Calculated properties

r²SCAN+U gives the (100) surface of Sr3CuO2(O2)2 (P21/c) a valence band maximum below the vacuum level of 4.4 eV.